Computed values

At the DFT (LDA) level, HfNbPd (100) (No. 129) (5.1 Å thick film) shows an electronic density of states near the Fermi level (within about 0.2 eV) of 1.044 states/eV per atom. At the DFT-PBEsol level, Ti substituting for As in a sheet of InAsS3 (1 in every 4 substituted) (remark: doubtful) shows a work function φ of 5.15 eV. At the DFT (LDA) level, monoclinic InVO4 (C2/m) (remark: doubtful: it includes the strain energy of another functional's geometry) shows a ΔH_f of -2.25 eV atom⁻¹. At the r2SCAN-L level, a neutral N vacancy (site 1 of 8) in ScGa5Al2N8 (Cm) (32-atom cell) shows a net magnetic moment of the simulation cell (spin only) of 0.999 μ_B and a largest local magnetic moment (spin contribution) of 0.163 μ_B. At the DFT-r2SCAN level, ZrMoSi (100) (No. 62) (3.5 Å thick film) shows a surface energy σ of 2.73 J/m². According to DFT-PBEsol, As substituting for Ge in Ni7GeSb2P2 (No. 139) (1 in every 4 substituted) (remark: doubtful: it relaxed to a cell whose proportions differ from the given one's by over 8%) has an electronic density of states near the Fermi level (within about 0.4 eV) of 0.460 states/eV per atom. At the optB88-vdW level, Hf6PtIn2 (No. 189) shows an electronic density of states near the Fermi level (within about 0.4 eV) of 0.981 states/eV per atom. At the DFT-PBEsol level, Sc2FeCo3 (10-10) (No. 194) (12.6 Å thick film) shows an electronic density of states near the Fermi level (within about 0.2 eV) of 1.154 states/eV per atom, a spin polarization near the Fermi level of -41.16 % and a largest local magnetic moment (spin contribution) of 2.061 μ_B. According to DFT-r2SCAN, a neutral Sr vacancy (site 3 of 3) in Sr6Sn2O (P21/c) (36-atom cell) has a largest local magnetic moment (spin contribution) of 0.033 μ_B. According to r2SCAN+rVV10+SOC, As substituting for S (site 2 of 3) in NbW2S3Te3 (No. 8) (1 in every 9 substituted) has an electronic density of states near the Fermi level (within about 0.4 eV) of 0.322 states/eV per atom. At the rVV10 level, Mg3H4Si2O9 (No. 157) shows a ΔH_f of -2.37 eV atom⁻¹. When Mg3H4Si2O9 (chrysotile) is measured, the formation enthalpy is -4361.7 kJ/mol (298.15 K). At the DFT-HSE06 level, a neutral N vacancy (next to 3 Hf and 3 Zr) in Hf2Zr2N3 (P-1) (28-atom cell) shows an electronic density of states near the Fermi level (within about 0.4 eV) of 0.323 states/eV per atom. According to DFT-r2SCAN, the (100) surface of ThRuSi3 (I4mm) (6.3 Å film) has an electronic density of states near the Fermi level (within about 0.2 eV) of 0.372 states/eV per atom. According to DFT-r2SCAN, BaIr2Ga5 (C2/m) has a cell length a of 11.64 Å, a b-axis length of 7.164 Å, a cell parameter along the c axis of 4.217 Å, a calculated density of 8.814 g/cc, a mean nearest-neighbour distance of 2.574 Å and an average distance from Ir to its 7 nearest neighbors of 2.518 Å. At the TM level, Zr substituting for Ti in TiV5W2 (No. 139) (1 in every 4 substituted) (remark: doubtful: it includes the strain energy of another functional's geometry) shows a ΔE_sub of 0.72 eV. According to optB88-vdW, neutral Ga on the Ge site (5-fold site) in Ba2AgGa4Ge3 (No. 115) (30-atom supercell) has an electronic density of states near the Fermi level (within about 0.4 eV) of 0.353 states/eV per atom. According to DFT-PBEsol, a neutral vacant S site (site 2 of 3) in K2Sn2S5 (No. 15) (36-atom supercell, referenced to the pure elements) has an energy of formation of 1.19 eV. According to DFT-HSE06, AgAlS2 (No. 166) has a calculated energy gap of 2.64 eV. Experiment gives AgAlS2 (chalcopyrite, I-42d) a band gap of 3.13 eV. According to HSEsol, CsRbCa2H6 (No. 225) has a volume of 18.4 Å³/atom. According to DFT (LDA), Mg2Cd2S3Te (11-20) (No. 156) (10.5 Å thick film) (remark: doubtful: it includes the strain energy of another functional's geometry) has a surface energy σ of 0.46 J/m². At the vdW-DF-cx level, a two-dimensional structure of InSbSe3 (No. 156) (3-layer-thick film) (remark: doubtful) shows an EA of 4.56 eV. At the DFT-HSE06 level, YLuO3 (Pnma) shows a median photon energy hν for optical transitions of 10.54 eV. At the N12 level, Hf5NbFe4 (101) (No. 123) (6.1 Å thick film) shows a work function φ of 3.65 eV. According to DFT-r2SCAN, Y2Al (010) (No. 62) (5.1 Å thick film) has a surface energy σ of 1.10 J/m².